DFT results

We ran DFT-r2SCAN on the hcp Ru (101̄2)[12̄10] symmetrical tilt grain boundary containing Cl (replacing Ru, 2.92 solute atoms per nm²) and found that its shortest Cl-Ru distance is 2.25 Å, its Bader charge of the Cl solute is -0.53 e and its expansion normal to the boundary, relative to the clean one is -0.02 Å.